{"compound": "clinoenstatite (magnesium metasilicate)", "system": "-0.8% biaxial strain in the (010) plane", "method": "HSEsol", "computed band gap [eV]": 6.7, "lab value": "unstrained MgSiO3 (enstatite, Pbca): band gap 8.8 eV (300 K, normal-incidence specular reflectance)"}